First-principles data

* gas-phase formation of Co(SiH3)Cl and SiH3Cl from CoCl2 and Si2H6 by silylation: ωB97X-D3(BJ) Co-Si distance (new bond in the first product) 2.40 Å, Co-Si Mayer bond order (new bond in the first product) 0.96, Hirshfeld charge on the Co in the first product 0.44 e, Si-Cl distance (new bond in the second product) 2.05 Å, Si-Cl Mayer bond order (new bond in the second product) 1.13, Hirshfeld charge on the Si in the second product 0.34 e